Computed values

- tetragonal HfTa₂MoRe₄ in #139: r²SCAN G 146 GPa, Young's modulus E 374 GPa
- monoclinic Pb₄BiMn₅Te₁₀ in #12: r2SCAN+rVV10 G 24 GPa, Young's modulus E 63 GPa